Simulation summary

| Compound | System | Functional | Remark | Result |
|---|---|---|---|---|
| fragmentation of adsorbed SiHCl₃ into adsorbed SiCl₃ and one hydrogen adatom on the Si-terminated (112) face of tetragonal WSi₂ with silicon predeposited at an areal density of 14.5 atoms/nm² | supercell area of 1.24 nm² | rev-vdW-DF2 | not checked against measurements; an adsorbed state may be short-lived; the surface itself rearranges; the search may have missed a lower arrangement of the layer | reaction energy with each species adsorbed separately -1.53 eV |
| CCHCHCC* dissociation to CHCC* + CHC* on Mo₅Si₃(110)-Si | - | r2SCAN+rVV10//rev-vdW-DF2 | not checked against measurements | reaction energy with each species adsorbed separately 0.67 eV |
| the reaction CH3CCH3* → CH3CCH2* + H* on Al/Cu-terminated η2-CuAl(001) (axes b < c < a) | - | r2SCAN+rVV10//rev-vdW-DF2 | not checked against measurements | reaction energy with each species adsorbed separately 0.13 eV |
| the reaction Al(dmap)Cl2* → Al(dmap)Cl* + Cl* on Al/Cu-terminated θ-CuAl2(101) | dmap: 1-dimethylamino-2-propoxide | rev-vdW-DF2 | this method puts whole depositions too far uphill | reaction energy with each species adsorbed separately -0.10 eV |
| Ge(111) capped by a monolayer of H, one on each topmost Ge | etch step (*Ge)GeBr3 + Br(g) → *Ge• + GeBr4(g) (Br• breaking the last Ge-Ge back bond; once the site has reacted with 2 HBr), 1.25 nm² supercell | RPBE//r2SCAN+rVV10 | not checked against measurements; its electronic state is in doubt; without the halogen atom's spin-orbit coupling | reaction energy with products still adsorbed, relative to the separated reactants -2.01 eV |
| H-Si(111) surface with each top Si atom singly terminated | etch step (*Si)3SiBr + HCl(g) → (*Si)2SiBrCl + *SiH (HCl breaking the Si-Si back bond), cell area 1.15 nm² | rev-vdW-DF2//r2SCAN+rVV10 | not checked against measurements; other bonds change too; the product probably lies well above its usual form | ΔE_rxn from isolated reactants to product 1.24 eV |
| HF* dissociation to F* + H* on Si-terminated tetragonal MoSi₂(112) at a preadsorbed F density of 9.7 nm⁻² | supercell area of 1.24 nm² | RPBE//rev-vdW-DF2 | not checked against measurements; the surface itself rearranges; may include a further rebuilding of the surface | reaction energy with each species adsorbed separately -0.55 eV |
| the reaction HCOOH* → HCOO* + H* on Mo(321) precovered with 5.4 I per nm² | 1.11 nm² cell | r2SCAN+rVV10//rev-vdW-DF2 | not checked against measurements; the layer rearranges into a higher form than its reference, and a lower one may exist | reaction energy with each species adsorbed separately -1.22 eV |
| clean GaN(10-10) | reaction NH3(g) → NH2* + H* (dissociative adsorption; NH2 goes to the B atom and H to the N atom) at two bonded surface atoms (bare B and bare N), 1.32 nm² cell | rev-vdW-DF2//r2SCAN+rVV10 | not checked against measurements | energy of reaction, from isolated reactants to product -1.13 eV |
| α-cristobalite SiO2(101) with 4.9 single silanols per nm² | reaction O-V(NMe2)3* → O-V(NMe2)(NMeCH2)* + HNMe2 (hydrogen transfer between ligands; following O-H* + V(NMe2)4 → O-V(NMe2)3* + HNMe2; the grafted V is bonded to one O of the surface), 1.63 nm² cell | ωB97M-V//r2SCAN+rVV10 with a CCSD(T) cluster correction | not checked against measurements; the initial surface has a lower form; the reference surface isn't in its lowest form | reaction energy including product desorption 1.35 eV; energy change of reaction up to the adsorbed products 0.37 eV |
| the reaction Ru(dmbd)(CO)3* → Ru(dmbd)(CO)2* + CO* on Al/Ru-terminated RuAl(110) | dmbd: 2,3-dimethylbutadiene | optB88-vdW//rev-vdW-DF2 | this method puts whole depositions too far uphill | reaction energy with each species adsorbed separately -1.31 eV |
| the reaction Al(CH2CHCH2)(C2H5)* → Al(C2H5)* + CH2CHCH2* on Al-terminated Ni2Al3(10-11) | - | rev-vdW-DF2 | this method puts whole depositions too far uphill | reaction energy with each species adsorbed separately -0.53 eV |
| a-SiOCN containing 11 at.% H (Si₄₀O₄₀N₁₈C₁₀H₁₄ cell) | reaction Si-N + HBr → Si-Br + H-N of one molecule with one Si-N bond, minimum from a search over such bonds | rev-vdW-DF2 on r2SCAN+rVV10 geometries | the same calculation in r2SCAN+rVV10 missed its lab check on reaction energies; the glass is a bond-switching model | reaction energy ΔE referenced to the isolated molecule and the bare glass, negative if favorable -0.79 eV |
| reaction Hf(NH2)CpCl* → Hf(NH2)(Cp)* + Cl* on Hf/N-terminated HfN(100) | - | optB88-vdW//rev-vdW-DF2 | this method puts whole depositions too far uphill | reaction energy with each species adsorbed separately 0.09 eV |
| SiH₂I₂* → SiH₂I* + I* elementary reaction on Si-terminated IrSi ((011) facet, axes b < a < c) with an Ir precoverage of 19.1 per nm² | supercell area of 1.57 nm² | RPBE//rev-vdW-DF2 | not checked against measurements; it may split as it lands; the surface itself rearranges; an adsorbed state may be short-lived | reaction energy with each species adsorbed separately -1.80 eV |
| Al₂SiO₅ in the amorphous state | reaction Al-O + HBr → Al-Br + H-O of one molecule with one Al-O bond, single typical site: bond length 1.91 Å, Al under attack with 6 O neighbors, departing O with 3 Al neighbors and angles to the bond of 95° and 164° | rev-vdW-DF2 on r2SCAN+rVV10 geometries | the same calculation in r2SCAN+rVV10 missed its lab check on reaction energies; a learned potential made the glass; other bonds change too; the search is unsure in glasses with a metal; the molecule falls apart with no barrier | reaction energy ΔE referenced to the isolated molecule and the bare glass, negative if favorable 1.82 eV |
| surface Rh(CH₂CHCH₂)(CH₂CHCH) splitting into Rh(CH₂CHCH₂) and CH₂CHCH, all adsorbed, on Al/Rh-terminated RhAl(110) precovered with 3.0 I per nm² | supercell area of 1.01 nm² | optB88-vdW//rev-vdW-DF2 | this method puts whole depositions too far uphill | reaction energy with each species adsorbed separately 0.19 eV |
| AlH₂(ads) → AlH(ads) + H(ads) on Al-terminated NiAl(100) | - | r2SCAN+rVV10//rev-vdW-DF2 | this method puts whole depositions too far uphill | reaction energy with each species adsorbed separately -0.25 eV |
| HCOOH* → CHOH* + O* on Ru(0001) already carrying 2.9 × 10¹⁴ CH₂CHCH₂/cm² | supercell area of 1.02 nm² | rev-vdW-DF2 | not checked against measurements; an adsorbed state may be short-lived | reaction energy with each species adsorbed separately -0.38 eV |
| GaF₃(01-12) at its fivefold site | ligand transfer F* + Ga(NMe2)3 → NMe2* + GaF(NMe2)2, which hands NMe2 to a top Ga atom (originally bonded to 5 F), 2.01 nm² supercell | rev-vdW-DF2//r2SCAN+rVV10 | not checked against measurements; other bonds change too | reaction energy from the separated reactants to the separated products -0.50 eV; energy of the desorbed gaseous product relative to its adsorbed state 1.85 eV |
| In₂O₃ in the amorphous state | reaction In-O + NH3 → In-NH2 + H-O of one molecule with one In-O bond, reaction at one typical 2.24 Å bond, where the attacked In has 6 O ligands and the departing O binds 4 In at 99°, 100° and 103° to that bond | rev-vdW-DF2 on r2SCAN+rVV10 geometries | the same calculation in r2SCAN+rVV10 missed its lab check on reaction energies; a learned potential made the glass; other bonds change too; the search is unsure in glasses with a metal; the attacked bond doesn't fully break; includes a lasting rearrangement of the glass | reaction energy ΔE referenced to the isolated molecule and the bare glass, negative if favorable 1.88 eV |
| chlorine transfer from cyclo[CH(SiCl)CHCHCHCH]* to the Sc/Si-terminated ScSi(010) surface (forming cyclo[CH(Si)CHCHCHCH]* + Cl*, axes c < a < b) | - | optB88-vdW//rev-vdW-DF2 | not checked against measurements | reaction energy with each species adsorbed separately -1.96 eV |
| the reaction Al(N(CH3)2)2* + ZrCl4* → Al(N(CH3)2)2Cl* + ZrCl3* on Al-terminated D023-ZrAl3(110) | - | rev-vdW-DF2 | this method puts whole depositions too far uphill | reaction energy with each species adsorbed separately 0.39 eV |
| SiH₃Cl(ads) → SiH₂Cl(ads) + H(ads) over Cl-precovered (7.2 per nm²) Ru/Si-terminated RuSi(110) of the CsCl type | supercell area of 0.97 nm² | r2SCAN+rVV10//rev-vdW-DF2 | not checked against measurements; the layer rearranges into a higher form than its reference, and a lower one may exist | reaction energy with each species adsorbed separately -0.10 eV |
| SiO₂ (amorphous, Si:OH = 6:1, model formula Si₃₆O₇₅H₆) | reaction Si-O + CH3OH → Si-OCH3 + H-O of one molecule with one Si-O bond, one representative site, d(Si–O) = 1.62 Å, ∠Si–O–Si = 128°, attacked Si bound to 4 O, leaving O to 2 Si | r2SCAN+rVV10 | this method missed its lab check on reaction energies; the glass is a bond-switching model | reaction energy ΔE referenced to the isolated molecule and the bare glass, negative if favorable 0.56 eV |
| the reaction SiF3CH3* → SiF2CH3* + F* on Pt(111) | - | optB88-vdW//rev-vdW-DF2 | not checked against measurements | reaction energy with each species adsorbed separately 1.16 eV |
| Si₄O₅N₂ in the amorphous state | reaction Si-O + HBr → Si-Br + H-O of one molecule with one Si-O bond, attack on Si bonded to 3 O and 1 N, cleaving one typical 1.64 Å bond to O that bridges 2 Si at 117° | PBE0-D3(BJ) on r2SCAN+rVV10 geometries | the same calculation in r2SCAN+rVV10 missed its lab check on reaction energies; a learned potential made the glass | reaction energy ΔE referenced to the isolated molecule and the bare glass, negative if favorable 1.74 eV |
| (100)-oriented HfF₄ surface | ligand transfer F* + Al(CH3)3 → CH3* + AlF(CH3)2, which hands CH3 to a top Hf atom (originally bonded to 6 F; already with 1 CH3 in place of as many F), 1.52 nm² supercell | ωB97M-V//r2SCAN+rVV10 | not checked against measurements; the product has a lower form | reaction energy from the separated reactants to the separated products 0.75 eV; energy of the desorbed gaseous product relative to its adsorbed state 2.23 eV |
| HfSiO₄ in the amorphous state | reaction Hf-O + HBr → Hf-Br + H-O of one molecule with one Hf-O bond, cleavage of one 1.99 Å bond chosen for a low-lying transition state, between an attacked Hf bonded to 5 O and a leaving O bonded to 1 Si and 1 Hf with a bond angle of 109° | rev-vdW-DF2 on r2SCAN+rVV10 geometries | the same calculation in r2SCAN+rVV10 missed its lab check on reaction energies; a learned potential made the glass; other bonds change too; the search is unsure in glasses with a metal; the attacked bond doesn't fully break | reaction energy ΔE referenced to the isolated molecule and the bare glass, negative if favorable -0.69 eV |
| Ir(CHD)* → Ir* + CHD* step on Ir(100) | chd: 1,3-cyclohexadiene | r2SCAN+rVV10//rev-vdW-DF2 | this method puts whole depositions too far uphill | reaction energy with each species adsorbed separately -0.12 eV |
| reaction Mo(C6H6)* → Mo(cyclo[CCHCHCHCHCH])* + H* on Si-terminated Mo3Si(110) precovered with 17.7 Si per nm² | supercell area of 1.35 nm² | r2SCAN+rVV10//rev-vdW-DF2 | this method puts whole depositions too far uphill; the surface itself rearranges; the layer rearranges into a lower form than its reference; the search may have missed a lower arrangement of the layer | reaction energy with each species adsorbed separately -0.17 eV |
| Ni(111) at a terrace loading of 1.2 Cl/nm² | etch step *Ni + *Cl → NiCl(g) (the Ni is an adatom, and takes Cl from the terrace), 0.83 nm² supercell | RPBE//r2SCAN+rVV10 | not checked against measurements; the open-shell product is less sure | net reaction energy after product desorption 2.33 eV; energy of the desorbed gaseous product relative to its adsorbed state 2.31 eV; product desorption energy from the most stable adsorption geometry found 2.51 eV |